At the r²SCAN level, Mg2Cd4TeSSe4 (C2/m) (-0.75% biaxial strain in the (001) plane) shows a longest distance from Se to its first shell of neighbours of 2.898 Å and a strain normal to the (001) plane of 0.560 %.

At the EAM (force field) level, Mo2 Pt1 W1 (No. 40) shows a lowest optical phonon at the zone centre (negative if imaginary) of 92.61 cm⁻¹.

At the DFT-LDA level, Ta2Ni3Rh (R-3m) shows a volume of 13 Å³/atom.

At the r2SCAN+D3(BJ) level, ordered LaYTe0.5Se1.5At2 (No. 8) shows a formation energy of -1.9 eV/atom.

At the r²SCAN level, H4 Lu2 S2 Sr1 (No. 139) (+0.5% [100] uniaxial strain) shows an energy relative to the unstrained cell of 0.168 meV/atom and a uniaxial stress, positive in tension of 0.731 GPa.

According to DFT-LDA, Cu1 P1 Ru1 (No. 216) has a volume of 13 Å³/atom.

According to SevenNet-0 (machine-learned potential), C1 Nb2 Pd1 (No. 166) has a shear modulus (Hill average) of 50.78 GPa, a Young's modulus (Hill average) of 140.6 GPa, an elastic constant C11 of 271.6 GPa, an elastic constant C12 of 143.4 GPa, an elastic constant C13 of 178.2 GPa and an elastic constant C33 of 282.9 GPa.

According to PET-OMAD-S (machine-learned potential), ordered Zr0.5Hf1.5AlC (No. 156) has a bulk modulus of 125 GPa.

At the r²SCAN level, CdPbTeO6 (P312) (on the lattice of CdSnTeO6) shows a lowest optical phonon at the zone centre (negative if imaginary) of 52.79 cm⁻¹.

According to r²SCAN, wurtzite-derived Zn2PN3 has a lowest optical phonon at the zone centre (negative if imaginary) of 130.8 cm⁻¹, a mean electronic relative permittivity of 5.020 and a long-wavelength refractive index (mean over directions) of 2.240.

At the DFT-LDA level, Al1 Zn3 (No. 166) (under biaxial strain of -1.5% in the (0001) plane) (remark: doubtful) shows a mean Fermi velocity of 13.74 10⁵ m/s.

According to PET-OMat-S (machine-learned potential), ordered MgSe0.25Te0.75 (No. 160) has a lowest optical phonon at the zone centre (negative if imaginary) of 28.79 cm⁻¹.

At the HSE level, B2 Hf2 In1 (No. 65) shows a lowest optical phonon at the zone centre (negative if imaginary) of 101.0 cm⁻¹.

According to GGA-PBEsol, Ge1 Si1 W1 (No. 65) has a bulk modulus of 212 GPa.

At the r²SCAN level, Be1 S1 Se4 Zn4 (No. 160) shows an electron effective mass of 0.17 m_e.

According to r²SCAN, Ag2 Ga1 O4 Tl1 (No. 164) has a volume of 14 Å³/atom.

At the GGA-PBEsol level, Ti2CoP (Amm2) shows a lowest optical phonon at the zone centre (negative if imaginary) of 146.6 cm⁻¹.

According to r²SCAN, C1 N1 Ta1 V1 (No. 164) has a formation energy of -0.7 eV/atom.

According to GGA-PBEsol, As3 Ga3 In1 N1 (No. 25) has a bulk modulus of 79 GPa.

At the PET-MAD-S 1.6 (machine-learned potential) level, ordered Cd0.25Zn0.75S0.25Te0.75 (No. 160) shows a volume of 28 Å³/atom.

At the r2SCAN+D3(BJ) level, Ga2AlTe3 (C2/m) (+2.4% uniaxial strain along [010]) shows an energy relative to the unstrained cell of 3.442 meV/atom and a uniaxial stress, positive in tension of 1.460 GPa.

At the r²SCAN level, Au1 Bi1 Sr1 (No. 194) shows a formation energy of -0.8 eV/atom.

At the GGA-PBEsol level, La1 N1 Pt1 Si1 (No. 129) shows a formation energy of -1.3 eV/atom.

According to EAM (force field), TiAl3-type TaPd3 (+3% equibiaxial strain in (001), other strain components zero) has a lowest optical phonon at the zone centre (negative if imaginary) of 89.42 cm⁻¹.

According to GGA-PBEsol, ordered In0.25Al0.5Ga0.25As0.5Sb0.5 (No. 6) (under biaxial strain of -1.5% in the (010) plane) has a lowest optical phonon at the zone centre (negative if imaginary) of 34.69 cm⁻¹.

According to DFT-LDA, Ag1 Cu1 La1 Sc1 (No. 216) has a formation energy of -0.1 eV/atom.

At the r²SCAN level, V2Mo (P-3m1) shows a resistivity times mean free path, ρλ (in the basal plane) of 6.162 10⁻¹⁶ Ω m² and a resistivity times mean free path, ρλ (along c) of 7.670 10⁻¹⁶ Ω m².

At the r²SCAN level, Al4 Bi3 Ga2 P3 (No. 115) (remark: doubtful: the gap is so narrow that the bands may be inverted) shows a hole mass (harmonic mean over directions) of 0.097 m_e.

According to r2SCAN+D3(BJ), Cd6S5Se (P31m) has a hole mass (harmonic mean over directions) of 0.397 m_e.

At the CAM-B3LYP level, Ba4SeTe3 (Cmmm) (remark: without LO-TO splitting) shows a highest zone-center phonon of 122 cm-1.

At the HSE level, ordered Si0.5Ge0.5 (No. 45) shows a volume of 19 Å³/atom.

According to HSE, Ni6In2N (Fm-3m) has a formation energy of -0.1 eV/atom.